DFT results

formula & system & method & remark & result \\
\hline
bare Si(100), with buckled dimers (p(2×2)) & surface Si atom (bonded to 3 Si, and to Cl of the adsorbate; 0.3 Å below the adsorbate-free surface's top heavy atom) beside reacted SiH2Cl2 (split into ClH2Si (on Si) and Cl (on Si)), coverage 0.85 per nm² & r2SCAN ΔSCF on r2SCAN+rVV10 geometries & its lab check passed, but had no case like this; other products may be lower & BE(Si 2p3/2) relative to E$_{vac}$ of the surface prior to adsorption (single-line experimental calibration) 105.10 eV; ΔBE(Si 2p3/2) vs. the substrate peak 0.86 eV; initial-state Si 2p3/2 chemical shift referenced to the substrate signal 0.64 eV; final-state (screening) contribution to the Si 2p3/2 binding energy shift from the substrate line 0.22 eV \\
SiO$_2$(101) (α-cristobalite, single SiOH: 4.9 nm⁻²) & Si atom (in C7H9O2Si; bonded to 2 O and C, and to O of the surface) of the adsorbed product of the step O-SiPh(OMe)2* + H2O → O-SiPh(OH)(OMe)* + MeOH (earlier: SiPh(OMe)3 binds at O-H and loses OMe as MeOH), surface concentration Γ = 0.61 nm⁻² & PBEsol ΔSCF on r2SCAN+rVV10 geometries & its lab check passed, but had no case like this; the product may have lower forms & BE(Si 2p3/2) relative to E$_{vac}$ of the surface prior to adsorption (single-line experimental calibration) 107.54 eV; ΔBE(Si 2p3/2) vs. the substrate peak -0.86 eV \\